Task: estimate the r2SCAN result for the O_As defect in zinc-blende AlAs (Cs geometry, charge q = -1).
Answer: average O–Al bond length (2 bonds of the defect O, 64-site supercell, single k-point) 1.849 Å and total spin magnetic moment 0 μB

Q: What does PBEsol at r2SCAN's lattice give for Hf on Al's site next to O on N's site in wurtzite AlN (space group P63mc) (charge 0, Cs symmetry)?
A: The ⟨d(O–Al)⟩ over 2 Al neighbors of the defect O is 1.796 Å.